{"compound": "Pd2AuSb", "space_group": "P4/mmm", "method": "r2SCAN meta-GGA", "free-carrier plasma energy without interband screening [eV]": 5.55, "minimum Drude plasma frequency over polarization directions [eV]": 5.29, "ħω of the lowest plasmon [eV]": 13.01, "−Re(ε)/Im(ε) at a wavelength of 633 nm": 0.40, "solar absorptance of an opaque sample [%]": 36, "visible light transmission (VLT) through a 10 nm film [%]": 24}